Calculated properties

With ωB97X-D3(BJ), we obtain for the gas-phase TS for protolytic formation of GaClF2 from GaF3 and HCl with release of HF (singlet-state reaction) a r_Ga–F (breaking bond) of 1.86 Å, a Ga-F Mayer bond order (breaking bond) of 0.69, a r_H–Cl (breaking bond) of 1.44 Å, a H-Cl Mayer bond order (breaking bond) of 0.66, a length of the forming Ga–Cl bond of 2.36 Å and a BO_Mayer(Ga–Cl) of the forming bond of 0.58.